Computed values

| Formula | Space group | System | Method | Remark | Result |
|---|---|---|---|---|---|
| OH/H-terminated Ge(100)-(2×1) (one of each per dimer, all OH on the same side of the dimer row) | - | gain peak (mostly the O-H stretch of OH bonded to Ge) in the infrared difference spectrum (after less before, reacting groups only, field normal to the surface, 20 cm-1 line width) of the step O-H* + HfCl4 → O-HfCl3* + HCl, 1.3 nm² supercell | r²SCAN+rVV10 | the product may have lower forms | harmonic wavenumber 3778 cm-1 |
| OH/NH-terminated β-Si$_3$N$_4$(0001) (6.0 OH nm⁻², 6.0 NH nm⁻²) | - | loss peak (mostly the O-H stretch of hydrogen-bonded OH bonded to Si) in the infrared difference spectrum (after less before, reacting groups only, field normal to the surface, 20 cm-1 line width) of the step O-H* + HfCl4 → O-HfCl3* + HCl, 1.5 nm² supercell | r²SCAN+rVV10 | such values missed their lab check in r2SCAN+rVV10; the product may have lower forms | harmonic wavenumber 3602 cm-1 |
| Ru(0001) with no preadsorbed species | - | band of the skeletal bend at CH bonded to two C and N (mixed with the skeletal bend at N bonded to two C and Ru; rock of CH3 bonded to C; the 3rd highest in wavenumber of 3 such; one mode per cell) at the reacting site after the step SiH3(NiPr2) → SiH3* + NiPr2*, 1.0 nm² supercell | DFT (PBEsol) | such values missed their lab check in r2SCAN+rVV10; the product may have lower forms | harmonic wavenumber 300 cm-1 |
| OH-terminated α-cristobalite SiO$_2$(101) with 4.9 single Si-OH groups per nm² | - | band of the O-H stretch of OH bonded to Hf and Si (one mode per cell) at the reacting site before the step O-Hf(OMe)3* + H2O → O-Hf(OH)(OMe)2* + MeOH (earlier: Hf(OMe)4 monomer binds at O-H and loses OMe as MeOH), 1.6 nm² supercell | rev-vdW-DF2 | such values missed their lab check in r2SCAN+rVV10 | harmonic wavenumber 3567 cm-1 |
| 4H-SiC | P63mc | Ti on Si's site next to interstitial N, 4H polytype, charge 0, Cs symmetry, local vibrational mode: the 2nd highest of 2, mostly of atoms other than the defect's N, in a phonon gap | DFT (r2SCAN) | its lab check passed, but had no case like this | harmonic wavenumber 676 cm-1; harmonic wavenumber (¹⁵N in place of ¹⁴N at the defect's N) 674 cm-1; harmonic wavenumber (¹³C in place of ¹²C at a C 1.34 Å from the defect's N) 662 cm-1 |
| 2H-MoS2 | P63/mmc | C on S's site next to Cl on S's site, 2H polytype, at the measured lattice, charge 0, C3v symmetry, local vibrational mode: the highest of 2, 2-fold degenerate | hybrid DFT (HSE06) | - | harmonic wavenumber 611 cm-1 |
| bare Ir(111) | - | band of the C-H stretch of CH bonded to two C and Ir (the higher in wavenumber of 2 such; 4 modes per cell) at the reacting site before the step C5H5* + H* → CpH (earlier: CpH dissociates at a bond to H), 1.0 nm² cell | DFT (PBEsol) | such values missed their lab check in r2SCAN+rVV10 | harmonic wavenumber (intensity-weighted mean) 3107 cm-1 |
| GaN | - | pair made of an interstitial F atom and Si at the Ga position, charge 0, Cs symmetry, local vibrational mode: the 5th highest of 10 found about its light atoms, mostly of atoms other than the defect's Si and F | DFT (r2SCAN) | further local modes may be missing; may lie within the host's longitudinal optical band | harmonic wavenumber 761 cm-1; harmonic wavenumber (³⁰Si in place of ²⁸Si at the defect's Si) 759 cm-1 |
| a-Al$_2$O$_3$ with 7.2 surface OH sites per nm² | - | band of the symmetric Si-C stretch of CH3 bonded to Si (mixed with the Al-O stretch of O bonded to Al and Si; one mode per cell) at the reacting site after the step O-H* + SiMe3(NMe2) → O-SiMe3* + HNMe2, 1.1 nm² supercell | r²SCAN+rVV10 | such values missed their lab check in r2SCAN+rVV10; one small patch, and a learned potential made the glass; the product may have lower forms | harmonic wavenumber 653 cm-1; harmonic wavenumber with D in place of H 583 cm-1 |
| hydroxyl-terminated monoclinic HfO$_2$($\bar{1}$11) with 2.3 terminal and 2.3 bridged OH per nm² | - | gain peak (mostly the antisymmetric deformation of CH3 bonded to C; the lower in wavenumber of 2 such) in the infrared difference spectrum (after less before, reacting groups only, field normal to the surface, 20 cm-1 line width) of the step O-H* + AlEt3 → O-AlEt2* + C2H6, 1.3 nm² supercell | r²SCAN+rVV10 | such values missed their lab check in r2SCAN+rVV10; the product may have lower forms | harmonic wavenumber 1465 cm-1 |
| Mo(110) with no preadsorbed species | - | band of the antisymmetric C-H stretch of CH3 bonded to Pt (2 modes per cell) at the reacting site after the step Pt(MeCp)Me3 → Pt(MeCp)Me2* + Me*, 1.1 nm² supercell | rev-vdW-DF2 | such values missed their lab check in r2SCAN+rVV10; other bonds also changed, which the equation doesn't show; the product may have lower forms | harmonic wavenumber (intensity-weighted mean) 3018 cm-1 |
| a-InGaZnO$_4$ with 6.9 surface OH sites per nm² | - | band of the Ga-O stretch of OH bonded to Ga (mixed with the bend of OH bonded to two Zn; the lower in wavenumber of 2 such; 2 modes per cell) at the reacting site before the step O-H* + AlMe3 → O-AlMe2* + CH4, 1.2 nm² supercell | r²SCAN+rVV10 | such values missed their lab check in r2SCAN+rVV10; one small patch, and a learned potential made the glass | harmonic wavenumber (intensity-weighted mean) 619 cm-1; harmonic wavenumber with D in place of H 513 cm-1 |
| AlN(10-10), with one OH on each top Al and one H on each top N | - | band of the rock of CH3 bonded to N (the highest in wavenumber of 3 such; 3 modes per cell) at the reacting site after the step O-H* + Hf(NMe2)4 → O-Hf(NMe2)3* + HNMe2, 0.9 nm² cell | DFT (PBEsol) | the product may have lower forms | harmonic wavenumber (intensity-weighted mean) 1224 cm-1 |
| InP | - | pair made of S at the P position and Be at the In position, charge 0, C3v symmetry, local vibrational mode: the 2nd highest of 6 | DFT (r2SCAN) | may lie within the host's longitudinal optical band | harmonic wavenumber 350 cm-1; harmonic wavenumber (64-site cell, one k-point) 361 cm-1 |
| W(110) with no preadsorbed species | - | band of the C-C stretch of CH2 bonded to C and Ru (mixed with the C-C stretch of CH3 bonded to C; one mode per cell) at the reacting site after the step Ru(dmbd)(CO)3 → Ru(dmbd)(CO)2* + CO* (dmbd = 2,3-dimethylbutadiene), 1.1 nm² supercell | rev-vdW-DF2 | such values missed their lab check in r2SCAN+rVV10; the product may have lower forms | harmonic wavenumber 1269 cm-1 |
| Al(111) with no preadsorbed species | - | band of the C-C stretch of CH bonded to two C (mixed with the bend of CH bonded to two C; the 3rd highest in wavenumber of 4 such; one mode per cell) at the reacting site after the step RuCp2 → Ru(C5H5)* + C5H5*, 1.1 nm² supercell | rev-vdW-DF2 | such values missed their lab check in r2SCAN+rVV10; the product may have lower forms | harmonic wavenumber 1104 cm-1 |
| Si(111), with one H on each top Si atom | - | band of the rock of CH3 bonded to Si (the higher in wavenumber of 2 such; 3 modes per cell) at the reacting site after the step Si-H* + SiMe3(NMe2) → Si-SiMe3* + HNMe2, 1.2 nm² cell | DFT (PBEsol) | the product may have lower forms | harmonic wavenumber (intensity-weighted mean) 821 cm-1 |
| bixbyite In2O3 | Ia-3 | Be on In's site, charge -1, C1 symmetry, local vibrational mode: the highest of 3 found about its light atoms, mainly a stretch of O-Be | RPBE at r²SCAN's lattice | its lab check passed, but had no case like this | harmonic wavenumber 780 cm-1 |
| hexagonal La$_2$O$_3$ | - | pair made of Si at the La position and N at the O position, charge +3, at a 4-fold site of O, C1 symmetry, local vibrational mode: the highest of 5, mainly a stretch of O-N | PBEsol at r²SCAN's lattice | its lab check passed, but had no case like this | harmonic wavenumber 1082 cm-1 |
| Rh(111) with no preadsorbed species | - | band of the umbrella of CH3 bonded to Al (one mode per cell) at the reacting site after the step AlMe3 → AlMe2* + Me*, 1.0 nm² supercell | r²SCAN+rVV10 | such values missed their lab check in r2SCAN+rVV10; the product may have lower forms | harmonic wavenumber 1192 cm-1; harmonic wavenumber with D in place of H 936 cm-1 |
| Si$_{0.5}$Ge$_{0.5}$(100) with each dimer bearing OH at its Si end and H at its Ge end, on alternating sides from dimer to dimer along the row | - | band of the Ge-H stretch of GeH bonded to three Si (one mode per cell) at the reacting site after the step O-H* + HfCl4 → O-HfCl3* + HCl, 1.2 nm² supercell | rev-vdW-DF2 | one random arrangement of the alloy; the product may have lower forms | harmonic wavenumber 2001 cm-1 |
| hydroxylated ($\bar{1}$11)-oriented monoclinic ZrO$_2$ surface with 4.5 × 10¹⁴ bridging OH/cm² | - | band of the bend of OH bonded to Hf and Zr (mixed with the Hf-O stretch of O bonded to Hf and Zr; bend of OH bonded to Zr; the 2nd highest in wavenumber of 3 such; one mode per cell) at the reacting site after the step O-HfCl3* + H2O → O-HfCl2(OH)* + HCl (earlier: HfCl4 binds at O-H and loses Cl as HCl), 1.3 nm² supercell | r²SCAN+rVV10 | such values missed their lab check in r2SCAN+rVV10; the product may have lower forms | harmonic wavenumber 741 cm-1 |